DFT results

SiO2 (amorphous, dried, strained and exposed Si, free OH: 1.4/nm²), C atom (bonded to 3 H and O) of intact adsorbed MeOH, surface coverage 0.69 nm⁻² by PBEsol ΔSCF on r²SCAN+rVV10 geometries (remark: not checked against measurements; one small patch, and a learned potential made the glass; the surface is metastable, as it has a lower form) => C 1s binding energy shift relative to C bonded to 3 H and O in gas-phase methanol 1.13 eV